Si on the Al site at the Σ3 (111)[1-10] symmetric tilt grain boundary of CsCl-type NiAl, solute coverage 7.04 atoms/nm² by PBEsol + Landauer transport (remark: the same calculation in r2SCAN missed its lab check on pure metals' clean boundaries; may not be converged) => specific resistance added to the clean boundary's 0.213 fΩ m², specific resistance 0.892 fΩ m², mean electron reflection probability 49.1 %, Landauer conductance per area 0.5511 ×10¹⁵ S/m²
interstitial O at the asymmetric 40.5° grain boundary (5 -14 3)/(-5 -13 6) (Σ23) in bcc Mo, site ranked 73 of 86 from the most stable by a learned potential, 0.66 solute atoms per nm² by LAK + Landauer transport (remark: the same calculation in r2SCAN missed its lab check on pure metals' clean boundaries; it moved off that site as it relaxed) => specific resistance added to the clean boundary's 0.093 fΩ m², specific resistance 1.07 fΩ m², mean electron reflection probability (incident from the (5 -14 3) grain) 56.0 %, mean electron reflection probability (incident from the (-5 -13 6) grain) 55.2 %, Landauer conductance per area 0.5206 ×10¹⁵ S/m²